DFT-HSE06 run on BaCdSbF (P4/nmm) (remark: or more) finished: hole mass in HSE06, in the heaviest direction = 50 mₑ